| Compound | Symmetry | Theory | Remark | Energy of formation [eV per atom] |
|---|---|---|---|---|
| Fe3Ag3Se4 (iron silver selenide) | Cm | PET-OMat-S (machine-learned potential) | - | 0.03 |
| Hf2TiGeO8 | Cm | r²SCAN | - | -3.15 |
| SnGe3S4 | Pm | SevenNet-0 (machine-learned potential) | doubtful: it includes the strain energy of another functional's geometry | -0.31 |
| LaGd3O6 (lanthanum gadolinium oxide) | P3m1 | GGA-PBE | - | -3.40 |